First-principles data

Pt at the Cu/TiN coincidence phase boundary with (111) planes facing each other and Ti-terminated TiN, solute coverage 1 atom per 0.66 nm², 4:3 coincidence cell, 30° rotation, TiN strained -2.4% and -2.4%; DFT-r2SCAN (remark: not checked against measurements; an idealized interface, with no sites tried inside the TiN; the conductor would break within itself first); ΔE$_{seg}$^s, bulk Cu substitutional site → Cu fracture surface (negative if segregation is favored): -0.16 eV